GGA-PBEsol predicts that Pb4MgSe4Te (R3m) (remark: doubtful: the gap is so narrow that the bands may be inverted) has a me* of 0.10 mₑ.
LAK gives MgLa2O4 (Cmce) (on the lattice of MgIn2O4) a me* of 0.75 mₑ.
LAK gives AsInS2 (R3m) a me* of 0.43 mₑ.
GGA-PBEsol gives Cd2GeSiP4 (I-4) a me* of 0.24 mₑ.